First-principles data

evGW@r2SCAN predicts that F2PtTe in P21/m has a calculated minimum direct band gap of 2.463 eV.